* Nb4Zn3Al6Si3 [Pmm2]: DFT-PBEsol DOS within ~0.4 eV of EF 0.275 states/eV per atom
* HT-clinoenstatite magnesium metasilicate, (001) slab, 9.8 Å film: HSE06@PBE theoretical VBM–CBM gap 4.9 eV; vs experiment: bulk MgSiO3 (enstatite, Pbca): band gap = 8.8 eV (300 K, normal-incidence specular reflectance)
* HfZr2TiSO7 [C2]: DFT-PBE (remark: doubtful: it includes the strain energy of another functional's geometry) mixing enthalpy with respect to C222 HfZr2TiO8 and C222 HfZr2TiS8 133.2 meV atom⁻¹
* BaCaTiRuO6 [Pmmm]: DFT (r2SCAN) bulk elastic modulus 191 GPa
* ordered Hf0.5TiZr1.5N2 [Cm]: PW91 mean atomic volume 14 A^3/atom
* ordered In0.5Ga0.5Se [P-3m1]: MACE-MPA-0+D3(BJ) (machine-learned potential) elastic stiffness c44 11.38 GPa
* Ag2LiCl2Br [P3m1], (11-20) slab, 5.8 Å film: PET-OMat-S (machine-learned potential) surface energy per unit area 0.0 J/m^2
* calcium magnesium silicide [Pnma], (001) slab, 16.5 Å film: DFT (LDA) conduction band minimum below the vacuum level 2.7 eV
* YSc3O6 [R3], Ti_Sc (site 1 of 3), 1 in 12: DFT-PBEsol theoretical largest gap near EF 3.611 eV, theoretical HOMO-LUMO gap 0.000 eV
* ordered W0.5Mo0.5SSe [Cm]: r²SCAN+D3(BJ) (remark: doubtful) electron effective mass m* 0.65 m_0
* ordered Sn0.5Si0.5S2 [P-4m2], Br_S (next to 2 Si), 1 in 16: r²SCAN+rVV10 (remark: doubtful) net magnetic moment of the simulation cell (spin only) 0.333 μB, maximum local spin moment 0.053 μB
* YSc2InN4 [I-4m2], (100) slab, 11.6 Å film: DFT-PBE (remark: doubtful: it includes the strain energy of another functional's geometry) surface energy per unit area 0.9 J/m^2
* rock-salt yttrium monosulfide, (001) slab, 13.8 Å film: r²SCAN+rVV10 DOS within ~0.2 eV of EF 0.388 states/eV per atom
* aluminum nitride, Si_Al in a sheet, 1 in 16: DFT (LDA) (remark: doubtful: the moment doesn't fit the electron count, so bands are partly filled on this k-mesh) net magnetic moment of the simulation cell (spin only) 0.500 μB, maximum local spin moment 0.009 μB
* SnSi3 [Pmma], (100) surface, 5.9 Å film, hydrogen-capped: DFT-PBEsol surface energy referenced to the bulk and molecular H2 0.173 J/m^2
* Cd5Zn2SSe6 [R3m], V_Cd⁰ (site 5 of 5), 42-atom cell, from the pure elements: DFT (r2SCAN) ΔEf 3.7 eV